According to LAK ΔSCF on r2SCAN geometries, a Ga atom (neighbours O at 1.83, 1.86, 1.87 and 1.90 Å; nearest metal Zn at 3.16 Å; 2.92 Å from the defect) at interstitial H (charge +1; as a hydroxyl; nearest metals Ga at 2.4 Å, In at 2.6 Å, Zn at 2.7 Å, Zn at 2.7 Å and Ga at 2.9 Å) in amorphous phase of InGaZnO$_{4}$ (3 K/ps quench) (remark: not checked against measurements; a learned potential made the glass; without the cell's charged background, about 0.2 eV higher per unit of positive charge) has a XPS chemical shift ΔE$_{b}$ of the Ga 2p level relative to its mean in the defect-free film of 0.08 eV.